Formula  Space group  System  Method  Calculated band gap [eV]
VSiC₂  P6₃mc  -  DFT-PBEsol  0.0
Na3LiAl4O8  C2  on the lattice of LiCu3Al4O8  DFT (r2SCAN)  4.9